Simulation summary

crystal & symmetry & system & functional & result & observed \\
\hline
orthogersdorffite (nickel arsenic sulfide) & - & (010) facet, d$_{slab}$ = 5.6 Å & r2SCAN+rVV10 & vacuum work function 4.95 eV & - \\
GaSb & I-4m2 & (100) surface, 13.6 Å film & r²SCAN & theoretical band gap 0.00 eV & bulk GaSb (zincblende, F-43m): band gap 0.75 eV (300 K) \\
NbV$_{2}$Al & Fm-3m, no. 225 & W$_\text{Nb}$ center, site fraction 1/8 & PBEsol & unit-cell edge length a 6.170 angstrom; ⟨d⟩ from the doped site to its 8 NNs 2.636 angstrom; atomic volume change ΔΩ/Ω$_{0}$ -0.789 % & - \\
Ni$_{2}$PdIrSi$_{2}$ & P4mm & neutral antisite Pd on the Ni sublattice, supercell size: 24 atoms & HSE06 & DOS within ~0.4 eV of E$_{F}$ 0.260 states/eV per atom & - \\